GaAlNAs [P3m1], -1.5% uniaxial strain along [0001]
functional: AM05
computed band-gap energy: 0.00 eV

GeBiSbTe4 [R3m], (0001) plane strained biaxially by +1.6%
functional: r2SCAN
remark: doubtful: so small a gap may close between the k-points
computed band-gap energy: 0.02 eV
expt.: unstrained GeBiSbTe4 (trigonal, R-3m): band gap = 0.2 eV

Gd-Au-In compound GdAuIn [P-62m]
functional: r2SCAN
computed band-gap energy: 0.00 eV

In2GaN3 (indium gallium nitride) [P3m1]
functional: HSE06
computed band-gap energy: 1.02 eV

Hf4Ni7Ge6 [Im-3m]
functional: PBEsol
computed band-gap energy: 0.00 eV

CdPTe3 [C2/m]
functional: HSE06
computed band-gap energy: 1.01 eV

Hf2TiS6 [P-3m1], on the lattice of Hf2TiSe6
functional: vdW-DF-cx
computed band-gap energy: 0.52 eV

V-Pt-Ni compound VPtNi [Pmmm], (001) plane strained biaxially by -1.5%
functional: r2SCAN
computed band-gap energy: 0.00 eV

ordered In0.6Ga0.4N [Cm], +1.5% [010] uniaxial strain
functional: PBEsol
computed band-gap energy: 0.16 eV

RbAlPBr [Cc], (100)-plane biaxial strain: +1.5%, cell clamped out of plane
functional: HSE06
computed band-gap energy: 2.83 eV

Ag2MgGeS4 [C2]
functional: HSE06
computed band-gap energy: 2.39 eV

hexagonal La2O3
functional: GW (G0W0@PBE)
computed band-gap energy: 5.18 eV
expt.: band gap = 6.0 eV (approximate)